Simulation summary

* Au₄Sn (C2/m): r2SCAN calculated electronic band gap 0.00 eV
* Ca₂FeO₄ (I4₁/acd): r²SCAN+U average Bader volume of Ca 11.8 Å3, average Bader volume of Fe 6.4 Å3, average Bader volume of O 13.3 Å3
* Ba₂UTe₄ (Pbam): r²SCAN+rVV10 principal EFG component V_zz at the Ba site -5.25 ×10²¹ V/m², EFG asymmetry (Ba) 0.62, magnitude of the Ba quadrupole coupling constant 30.0 MHz, highest-frequency Ba NQR line 15.9 MHz
* Cu2MgSnS4 (I-42m): r2SCAN electron effective mass 0.20 mₑ
* Rb₅TlI₆ (C2/m): r²SCAN+rVV10 energy above the convex hull 6 meV/atom, energy of cohesion 2.81 eV per atom, volumetric mass density 4.06 g/cm^3, formation enthalpy with spin-orbit coupling -1.514 eV per atom
* Pd₂Al₅ (C2/c): r2SCAN 4d-projected local density of states at the Fermi level per eV per palladium atom 0.097, 3p-projected local density of states at the Fermi level per eV per aluminum atom 0.18
* Sc₂Hf₃Co₂ (C2/m): r2SCAN largest on-site spin moment (sphere-integrated) 0.97 μB
* Pt₄Cu₅Al (P-1): r2SCAN 5d orbital population per Pt atom (occupied states) 9.2, platinum 5d band centre (filled states only, Fermi level at zero) -3.34 eV, 3d orbital population per Cu atom (occupied states) 9.7, copper 3d band centre (filled states only, Fermi level at zero) -2.58 eV, 3p orbital population per Al atom (occupied states) 2.4, aluminum 3p band centre (filled states only, Fermi level at zero) -4.64 eV
* Mg₂Zn₃Al₂ (C2/m): r2SCAN avg. Bader charge (Mg) 1.54 e, avg. Bader charge (Zn) -0.71 e, avg. Bader charge (Al) -0.47 e
* C₆H₉NO₄ (P2₁2₁2₁): r²SCAN+rVV10 energy above the convex hull 221 meV/atom, energy of cohesion 4.64 eV per atom, volumetric mass density 1.66 g/cm^3
* Ag₂Zn₃Al (C2/m): r2SCAN avg. Bader charge (Ag) -0.34 e, avg. Bader charge (Zn) -0.01 e, avg. Bader charge (Al) 0.70 e
* Ni₉GaAs₂ (P4/mmm): r2SCAN absorption cross section per unit volume of a small sphere in water from 400 to 700 nm 18 μm²/μm³, absorption cross section per unit volume of a small sphere in water from 700 to 1350 nm 2.2 μm²/μm³